DFT results

Pnma LaGaO3(001)/I-42d CuGaSe2(110) stack, fit 2 by r2SCAN+rVV10 with HSE06 band edges -> valence band step from CuGaSe2 to LaGaO3 -3.12 eV, conduction band step from CuGaSe2 to LaGaO3 1.02 eV
P63/mmc AgCoO2(10-10)/Pnnm RuAs2(001) stack by r2SCAN+rVV10 with HSE06 band edges -> valence band step from RuAs2 to AgCoO2 -1.29 eV, conduction band step from RuAs2 to AgCoO2 0.506 eV